With r²SCAN, we obtain for a Ga atom (with a share of the trapped electrons; neighbours O at 1.88, 1.89 and 2.04 Å; nearest metal Zn at 2.87 Å; 1.6 Å from the defect) at an O vacancy (charge 0; the missing O was bonded to 1 In, 2 Ga and 1 Zn; nearest metals Ga at 1.6 Å, In at 2.1 Å, Ga at 2.2 Å, Zn at 2.5 Å and Ga at 2.9 Å) in InGaZnO4 (amorphous, low density, 4.75 g/cm³) (remark: not checked against measurements; a learned potential made the glass; with the core hole its sign may differ) an initial-state Ga 1s core-level shift (CLS) from the mean Ga binding energy in the defect-free film of -0.11 eV and a Ga 1s binding energy shift without final-state effects, relative to the same atom in the absence of the defect of -0.17 eV.
Calculations on a Ga atom (bonded to 4 O; 3.43 Å from the defect) (the lower in shift of 2 such) at an O vacancy holding one H (charge -1; as H on metal; the missing O was bonded to 4 Ga; nearest metals Ga at 1.2 Å, Ga at 1.5 Å, Ga at 3.2 Å, Ga at 3.4 Å and Ga at 3.4 Å) in non-crystalline Ga2O3 with r²SCAN (remark: not checked against measurements; a learned potential made the glass; metals trap two of the electrons, and in HSE06 such forms are almost never as stable as charge +1; without the cell's charged background, about 0.2 eV higher per unit of positive charge; with the core hole its sign may differ) yield an initial-state Ga 1s core-level shift (CLS) from the mean Ga binding energy in the defect-free film of 0.06 eV and a Ga 1s binding energy shift without final-state effects, relative to the same atom in the absence of the defect of -0.12 eV.
Calculations on a Ga atom (bonded to 4 O; 2.80 Å from the defect) at interstitial H (charge +1; as a hydroxyl; nearest metals In at 2.6 Å, Ga at 2.8 Å, In at 2.8 Å, Ga at 3.0 Å and Ga at 3.0 Å) in amorphous ternary oxide containing indium and gallium in a mole ratio of 1 to 1 with r²SCAN (remark: not checked against measurements; a learned potential made the glass; without the cell's charged background, about 0.2 eV higher per unit of positive charge; with the core hole its sign may differ) yield an initial-state Ga 1s core-level shift (CLS) from the mean Ga binding energy in the defect-free film of -0.04 eV and a Ga 1s binding energy shift without final-state effects, relative to the same atom in the absence of the defect of 0.23 eV.
Calculations on a Ga atom (bonded to 4 O; 3.28 Å from the defect) at an O vacancy holding one H (charge -1; as H on metal; the missing O was bonded to 1 Ga and 2 Zn; nearest metals Ga at 1.5 Å, Zn at 1.7 Å, Zn at 1.8 Å, Zn at 2.7 Å and Ga at 3.3 Å) in amorphous phase of In-Ga-Zn-O with 1:3:6 cation stoichiometry with r²SCAN (remark: not checked against measurements; a learned potential made the glass; metals trap two of the electrons, and in HSE06 such forms are almost never as stable as charge +1; without the cell's charged background, about 0.2 eV higher per unit of positive charge; with the core hole its sign may differ) yield an initial-state Ga 1s core-level shift (CLS) from the mean Ga binding energy in the defect-free film of 0.08 eV and a Ga 1s binding energy shift without final-state effects, relative to the same atom in the absence of the defect of 0.10 eV.